{"compound": "Ra2HgAs2", "space_group": "Ibam", "method": "r2SCAN+rVV10", "bulk modulus [GPa]": 39}
{"compound": "V3CrSiB4", "space_group": "Pmmn", "method": "DFT (PBE)", "bulk modulus [GPa]": 261}